compound, symmetry, method, electronic density of states near the Fermi level (within about 0.4 eV) [states/eV per atom]
Mg3 Zr1, #123, vdW-DF-C09, 0.606